compound & theory & hole barrier from the film into the substrate [eV] & electron barrier from the substrate into the film [eV] \\
\hline
cubic BN(110) grown on orthorhombic CaBr$_2$(110) & r²SCAN+rVV10 with HSE06 band edges & 0.137 & 0.0435 \\
C2/m BiSe2(100) on F-43m GaAs(100) & r²SCAN+rVV10 with HSE06 band edges & -0.224 & -0.586 \\
SnSe(100) (Pnma) grown on trigonal SiO$_2$(10$\bar{1}$0) & r²SCAN+rVV10 with HSE06 band edges & 4.12 & -2.77 \\
Pbcn CaB2O4(001) on F-43m TiNiSn(110) & r²SCAN+rVV10 with HSE06 band edges & -4.00 & 2.62 \\
hexagonal WSe$_2$(0001) grown on tetragonal Ga$_2$AsP(112) [zincblende (110)] & r²SCAN+rVV10 with HSE06 band edges & 0.435 & 0.0910 \\
tetragonal NiSi$_3$P$_4$(102) grown on trigonal AlAsO$_4$(01$\bar{1}$2) & r²SCAN+rVV10 with HSE06 band edges & 3.70 & -1.62 \\
trigonal CaCd$_2$Sb$_2$(10$\bar{1}$1) grown on TiO$_2$(100) (P4$_2$/mnm) & r²SCAN+rVV10 with HSE06 band edges & 3.29 & 0.498 \\
trigonal MgCl$_2$(0001) grown on tetragonal CuGaS$_2$(101) & r²SCAN+rVV10 with HSE06 band edges & -3.12 & 1.70 \\
R-3m B6O(10-11) on R-3c Ga2O3(10-11), fit 2 & r²SCAN+rVV10 with HSE06 band edges & 0.726 & -1.10 \\
hexagonal MgTe(11$\bar{2}$0) grown on cubic BN(110) & r²SCAN+rVV10 with HSE06 band edges & 2.04 & -0.643 \\
Fdd2 Ag2O3(010) on Pm-3m BaSnO3(110) & r²SCAN+rVV10 with HSE06 band edges & 0.422 & -0.462 \\
cubic AlP(110) grown on orthorhombic AlInN$_2$(100) [wurtzite (11-20)] & r²SCAN+rVV10 with HSE06 band edges & 0.965 & 0.715 \\